Computed values

PBEsol gives a neutral W-on-Ta antisite (3-fold site) in WNbTa2C3 in R3m (28-atom cell) a density of electronic states g(E) within roughly 0.4 eV on either side of the Fermi level of 0.375 states/eV per atom.
r²SCAN+rVV10+SOC gives S substituting for P in Ni8In2P in P4/mmm (1 in 4) a density of electronic states g(E) within roughly 0.4 eV on either side of the Fermi level of 0.740 states/eV per atom.